First-principles data

Calculations on the (102) surface of Li3InBi2 in I-42d with r2SCAN+rVV10 yield a surface energy of 0.51 J/m2.